{"formula": "missing O atom with F added, near the boundary of amorphous ZrO₂ on amorphous SiO₂", "case": "0.3 Å into the amorphous ZrO2 from interface 1", "xc": "HSE06", "remark": "one site in one model; a lower structure may be missing; not checked against measurements", "reaction energy for defect passivation using F₂ molecules as source or sink of atoms, Fermi level at the middle of the amorphous ZrO₂ band gap (exothermic negative) [eV]": -4.53, "defect passivation energy using HF precursor, 1/2 H₂ released, mid-gap Fermi level of amorphous ZrO₂ (negative = energy released) [eV]": -1.62}
{"formula": "reaction Co(Me-amd)2* → Co(Me-amd)* + Me-amd* on Si-terminated CoSi2(111) precovered with 8.1 Cl per nm²", "case": "1.49 nm² cell, Me-amd: N,N'-dimethylacetamidinate", "xc": "optB88-vdW//rev-vdW-DF2", "remark": "the same calculation in rev-vdW-DF2 missed its lab check on clean surfaces' barriers; the surface itself rearranges; the layer rearranges into a higher form than its reference, and a lower one may exist; only an estimate, as no saddle converged", "transition-state level on the energy profile, with the gas-phase reactant as zero [eV]": 0.94}
{"formula": "amorphous In-Zn oxide (In:Zn = 1:5)", "case": "O atom (bonded to 1 In and 3 Zn; 3.98 Å from the defect) at interstitial H (charge -1; as H on metal; nearest metals In at 1.8 Å, Zn at 1.8 Å, Zn at 2.8 Å, Zn at 2.9 Å and Zn at 3.0 Å)", "xc": "r²SCAN", "remark": "such values missed their lab check; a learned potential made the glass; usually not the lowest form at this charge", "¹⁷O NMR quadrupolar coupling parameter C_Q [MHz]": -2.40, "η_Q": 0.86}
{"formula": "Fe at the Cu(111)/TaN(0001) coincidence interface with Ta-terminated WC-type TaN", "case": "one solute atom per 0.66 nm², matched at 4:3 surface cells, rotated by 30°, TaN strained by -0.6% and -0.6%", "xc": "PBEsol", "remark": "not checked against measurements; an idealized interface, with no sites tried inside the TaN", "segregation energy at the most stable site, relative to a substitutional site in bulk Cu (negative = favorable segregation) [eV]": -0.50}